Simulation summary

SiH2(NMe2)2 adsorbed on bare Ir(111), coverage 0.98 per nm², intact; r2SCAN+rVV10 (remark: at best metastable, as a reacted form is lower in r2SCAN+rVV10); shortest H_ads–Ir_surf bond distance: 2.11 Å; largest Δr(C–H) upon adsorption: 0.036 Å; largest Δr(Si–N) upon adsorption: 0.020 Å; largest Δr(C–N) upon adsorption: -0.018 Å